Calculated properties

N2H4(ads) → 2 NH2(ads) on Ir(111) with 13.6 preadsorbed F atoms per nm², lateral cell area: 1.03 nm² by harmonic transition-state theory on optB88-vdW//rev-vdW-DF2 (remark: the same calculation in rev-vdW-DF2 missed its lab check on clean surfaces' barriers; any barrier to entering the layer is left out; no saddle, and the path may rise further) => log10 of the reactive sticking probability at 300 °C, assuming no blocking by the layer 0.0
the reaction Si3H8* → SiH3SiH2SiH2* + H* on Si-terminated CoSi2(111) by harmonic transition-state theory on rev-vdW-DF2 (remark: this method missed its lab check on barriers; the saddle is mainly another motion than the bond's breaking) => log10 of the reaction probability per incident gas molecule at 300 °C -2.3
reaction Ru(chd)(CO)3* → Ru(chd)(CO)2* + CO* on Ru/Si-terminated CsCl-type RuSi(110) precovered with 12.9 Si per nm², 1.7 nm² cell, chd: 1,3-cyclohexadiene by harmonic transition-state theory on RPBE//rev-vdW-DF2 (remark: may be too fast, as any rise to the separated fragments isn't counted) => log10 of the reaction probability per incident gas molecule at 300 °C -24.6
the reaction MoOCl4* → MoCl4* + O* on Mo(110) precovered with 5.3 Cl per nm², 1.12 nm² cell by harmonic transition-state theory on r2SCAN+rVV10//rev-vdW-DF2 (remark: the same calculation in rev-vdW-DF2 missed its lab check on clean surfaces' barriers; the saddle has no imaginary mode on a rigid slab; the layer rearranges into a higher form than its reference, and a lower one may exist; the barrier may be too low, as DFT didn't follow the whole path) => log10 of the reactive sticking probability at 300 °C, assuming no blocking by the layer 0.0
Si3H8* → SiH3SiHSiH3* + H* step on the Ni-terminated δ-Ni2Si(100) slab (axes b < a < c) by harmonic transition-state theory on RPBE//rev-vdW-DF2 (remark: the barrier may be too low, as DFT didn't follow the whole path; it probably has a faster way to split) => log10 of the reaction probability per incident gas molecule at 300 °C 0.0
reaction Ru(tmm)(CO)3* → Ru(CO)3* + tmm* on Ru(0001) precovered with 7.5 H per nm², 1.59 nm² cell, tmm: trimethylenemethane by harmonic transition-state theory on rev-vdW-DF2 (remark: this method missed its lab check on clean surfaces' barriers; DFT didn't follow the whole path; may be too fast, as any rise to the separated fragments isn't counted) => log10 of the reactive sticking probability at 300 °C, assuming no blocking by the layer 0.0
elementary step Si2H6* → SiH3SiH2* + H* on Cl-covered Rh(111) with 4.0 preadsorbed Cl atoms per nm², lateral cell area: 1.01 nm² by harmonic transition-state theory on r2SCAN+rVV10//rev-vdW-DF2 (remark: the same calculation in rev-vdW-DF2 missed its lab check on clean surfaces' barriers; any barrier to entering the layer is left out; the saddle is mainly another motion than the bond's breaking; the slab's lower magnetic state isn't used) => log10 of the reactive sticking probability at 300 °C, assuming no blocking by the layer 0.0
reaction AlCl3* → AlCl2* + Cl* on Al/Ni-terminated NiAl(110) precovered with 7.5 Cl per nm², lateral cell area: 0.94 nm² by harmonic transition-state theory on optB88-vdW//rev-vdW-DF2 (remark: the same calculation in rev-vdW-DF2 missed its lab check on clean surfaces' barriers; the barrier may be too high, as the path starts above the reactants' lowest state; the saddle has no imaginary mode on a rigid slab; any barrier to entering the layer is left out; may be too fast, as any rise to the separated fragments isn't counted) => log10 of the reactive sticking probability at 300 °C, assuming no blocking by the layer -8.4
reaction CH3C(CH2)CH3* → CH3C(CH2)CH2* + H* on Al-terminated RuAl(100) precovered with 1.9 tmm per nm², 1.07 nm² cell, tmm: trimethylenemethane by harmonic transition-state theory on rev-vdW-DF2 (remark: this method missed its lab check on clean surfaces' barriers; any barrier to entering the layer is left out) => log10 of the reactive sticking probability at 300 °C, assuming no blocking by the layer -6.4
reaction Al(CH3CH(CH2)CH3)3* → Al(CH3CH(CH2)CH3)2* + CH3CH(CH2)CH3* on Al-terminated θ-CuAl2(001) precovered with 1.1 acac per nm², 1.83 nm² cell, acac: acetylacetonate by harmonic transition-state theory on optB88-vdW//rev-vdW-DF2 (remark: the same calculation in rev-vdW-DF2 missed its lab check on clean surfaces' barriers; the barrier may be too high, as the path starts above the reactants' lowest state; the layer rearranges into a higher form than its reference, and a lower one may exist; may be too fast, as any rise to the separated fragments isn't counted) => log10 of the reactive sticking probability at 300 °C, assuming no blocking by the layer 0.0
dissociation of adsorbed SiH3F into adsorbed SiH2F and H on the Si/Ti-terminated Ti5Si3(0001) surface by harmonic transition-state theory on rev-vdW-DF2 (remark: this method missed its lab check on barriers; the saddle has no imaginary mode on a rigid slab; the program warned about an electronic state; the barrier may be too low, as DFT didn't follow the whole path; it probably has a faster way to split; the saddle is mainly another motion than the bond's breaking) => log10 of the reaction probability per incident gas molecule at 300 °C 0.0
dissociation of adsorbed AlH2F into adsorbed AlHF and H on the Al/Ir-terminated IrAl(110) surface by harmonic transition-state theory on RPBE//rev-vdW-DF2 => log10 of the reaction probability per incident gas molecule at 300 °C 0.0
Si3H8* → SiH3SiH2SiH2* + H* on Si-terminated C54-TiSi2(111) with 10.3 Cl/nm² preadsorbed, lateral cell area: 1.36 nm² by harmonic transition-state theory on r2SCAN+rVV10//rev-vdW-DF2 (remark: the same calculation in rev-vdW-DF2 missed its lab check on clean surfaces' barriers; the layer has a lower arrangement that the search missed; the surface itself rearranges; counts from the reactant's rearranged layer; the top may be too high, as its layer is in a higher form than the reactant's; may include a further rebuilding of the surface) => log10 of the reactive sticking probability at 300 °C, assuming no blocking by the layer -20.1
reaction Si2H6* → 2 SiH3* on Si-terminated tetragonal MoSi2(112) precovered with 7.3 O per nm², lateral cell area: 1.24 nm² by harmonic transition-state theory on rev-vdW-DF2 (remark: this method missed its lab check on clean surfaces' barriers; the layer has a lower arrangement that the search missed; the surface itself rearranges; counts from the reactant's rearranged layer; may include a further rebuilding of the surface; any barrier to entering the layer is left out; DFT didn't follow the whole path) => log10 of the reactive sticking probability at 300 °C, assuming no blocking by the layer -3.5
Si3H8_ad → SiH3SiH2_ad + SiH3_ad on NiSi(010) (Ni/Si-term., b < a < c) by harmonic transition-state theory on rev-vdW-DF2 (remark: this method missed its lab check on barriers) => log10 of the reaction probability per incident gas molecule at 300 °C 0.0
dissociation of adsorbed AlFI2 into adsorbed AlFI and I on the Al/Co-terminated CoAl(110) surface by harmonic transition-state theory on RPBE//rev-vdW-DF2 => log10 of the reaction probability per incident gas molecule at 300 °C 0.0